gaseous Rh(NH2)3, name: triamidorhodium by ωB97X-D3(BJ) -> zero-point vibrational energy 2.124 eV
gaseous Al(allyl)3, name: tris(allyl)aluminium by ωB97X-D3(BJ) -> zero-point vibrational energy 5.755 eV
gaseous Ru(allyl)(cod)⁻, singlet, anion of: (allyl)(1,5-cyclooctadiene)ruthenium by ωB97X-D3(BJ) -> zero-point vibrational energy 6.837 eV
gaseous Ge(NHMe)4, name: tetrakis(methylamino)germane by ωB97X-D3(BJ) -> zero-point vibrational energy 5.960 eV